DFT results

## tetragonal silicon ditelluride (SiTe2) in I-42d, (110) surface plane, 15.5 Å thin film
DFT-PBE results
calculated E_gap: 0.94 eV

## (11-20) rhombohedral Mg4SiGe surface in R-3m, 4.5 Å thin film
DFT-HSE06 results
calculated E_gap: 0.90 eV

## BaLa2HfO6, (001) film, around 9 Å in thickness, indices relative to the ordered structure's axes, outermost La exchanged for Bi
DFT-PBEsol results
calculated E_gap: 2.82 eV

## monoclinic TaWSe4 in Cm, sheet, number of layers: 1
PBE+D3(BJ) results
calculated E_gap: 0.00 eV